Task: estimate the r2SCAN result for Pd4Se (space group P-421c, tetragonal).
Answer: density of states N(E) averaged over approximately E_F ± 0.2 eV 0.454 states/eV per atom

Task: estimate the PBEsol result for Ru2TeSe3 (space group P21).
Answer: isotropic aggregate V_S 3.325 km s⁻¹ and Debye temperature Θ_D from the average sound velocity 415.9 K

Q: What does MACE-MPA-0 (machine-learned potential) give for W2Co5Mo (space group Cmmm, orthorhombic)?
A: The bulk modulus K is 240 GPa.

Q: What does LDA give for CoPdGeSi (space group P4mm, tetragonal) (remark: doubtful)?
A: The density of states N(E) averaged over approximately E_F ± 0.2 eV is 0.521 states/eV per atom.

Task: estimate the r2SCAN result for neutral In_{P} in AlIn3P4 (space group P-43m, cubic) (32-atom cell, from the pure elements) (remark: doubtful).
Answer: ΔE_f 3.27 eV

Q: What does LDA give for an atomically thin sheet of HfZrSe4 (space group C2/m, monoclinic) (1 layer)?
A: The valence band maximum below the vacuum level is 5.74 eV.

Q: What does PBEsol+D3(BJ)+SOC give for a (11-20)-oriented LiGeSi surface (space group R3m, rhombohedral) (9.7 Å film)?
A: The density of states N(E) averaged over approximately E_F ± 0.2 eV is 0.297 states/eV per atom.

Q: What does LDA give for an atomically thin sheet of alpha-plumbous oxide (space group P4/nmm, tetragonal) (3 layers)?
A: The valence band maximum below the vacuum level is 4.49 eV.

Q: What does PBE+D3(BJ) give for Li2SeO4 (lithium selenate) (space group Cmcm, orthorhombic) (remark: doubtful: it includes the strain energy of another functional's geometry)?
A: The formation energy from the elements is -1.44 eV atom⁻¹.
In experiments on Li2SeO4 (R-3), the formation enthalpy is -1127.7 kJ/mol, or -1.6697 eV/atom (single crystal, 298.15 K, solution calorimetry).

Q: What does PBEsol give for a neutral Sb vacancy (site 2 of 2) in In2Ga4P3Sb3 (space group Pmm2) (24-atom cell)?
A: The density of states N(E) averaged over approximately E_F ± 0.4 eV is 0.194 states/eV per atom.

Q: What does SevenNet-0 (machine-learned potential) give for SnGeSi4O12 (space group C2, monoclinic)?
A: The VRH shear modulus G is 29.24 GPa, the E_VRH is 66.56 GPa, the highest Γ-point phonon frequency of the simulation cell is 1125 1/cm, the isotropic Poisson ratio (VRH) is 0.138, the longitudinal wave speed c_L in a polycrystal is 4.669 km s⁻¹ and the isotropic aggregate V_S is 3.025 km s⁻¹.

Q: What does PBE give for the (11-20) surface of In2PSb (space group P3m1) (4.4 Å film)?
A: The electron affinity is 3.58 eV.

Task: estimate the PBE result for Pt4InSb (space group C2/m).
Answer: density of states N(E) averaged over approximately E_F ± 0.2 eV 0.393 states/eV per atom

Task: estimate the r2SCAN result for Mo substituting for Ti in TiTaSi4 (space group C2) (1 in 5).
Answer: lattice parameter along the a axis 3.526 Å, lattice constant b 13.84 Å, unit-cell edge length c 3.564 Å, mean distance between the dopant and its 10 nearest neighbours 2.652 Å and ΔV/V (per-atom volumes) 0.227 %

Task: estimate the MACE-MPA-0 (machine-learned potential) result for MnFePtNi9 (space group P4mm, tetragonal).
Answer: bulk modulus K 202 GPa

Task: estimate the HSE06 result for a neutral Zn vacancy (next to 1 S and 3 Se) in Zn2SSe (space group P3m1) (under -3% of biaxial strain in the (0001) plane, 36-atom cell).
Answer: calculated largest gap near E_F 1.953 eV, calculated energy of the lowest unoccupied state relative to the highest occupied state 0.514 eV, net spin magnetization integrated over the cell 2 Bohr magnetons and highest spin magnetic moment among all atomic sites 0.294 Bohr magnetons

Q: What does SevenNet-0 (machine-learned potential) give for RhCu (space group P-6m2, hexagonal)?
A: The lowest q = 0 optical phonon frequency ν_opt (minus sign if imaginary) is 111.0 1/cm.

Q: What does PBEsol give for YNbO4 (space group P2/c)?
A: The bulk modulus K is 161 GPa.

Q: What does revPBE give for the (001) surface of rutile TiO2 (space group P42/mnm) (7.4 Å film) (remark: doubtful: it includes the strain energy of another functional's geometry)?
A: The surface formation energy is 1.34 J/m2.
Experimentally, TiO2 (rutile, P42/mnm) has a mean surface energy of 2.2 J/m² (surface enthalpy).

Q: What does r2SCAN give for a (001)-oriented Hf2N2O surface (space group C2/c, monoclinic) (7.2 Å film)?
A: The electron affinity is 3.87 eV.

Q: What does PBE give for B4AlSbAs4 (space group Cm, monoclinic)?
A: The mean atomic volume is 16.6 Å^3/atom.

Task: estimate the PBEsol result for neutral V_{O} (site 4 of 8) in LiGaMo2O8 (space group P-1, triclinic) (24-atom cell).
Answer: mean outward displacement of first-shell atoms from the defect site -0.152 Å and maximum atomic displacement in the host lattice 0.658 Å

Task: estimate the PBE result for a (11-20)-oriented ScAlN2 surface (space group P3m1, trigonal) (8.3 Å film).
Answer: average nearest-neighbor distance 1.913 Å, height difference between the highest and lowest nuclei in the film 6.928 Å and separation of the closest pair of atoms 1.818 Å

Task: estimate the PBEsol result for Sc_{Al} in rhombohedral perovskite lanthanum aluminum oxide (1 in 8) (remark: doubtful).
Answer: substitution energy E_sub -0.44 eV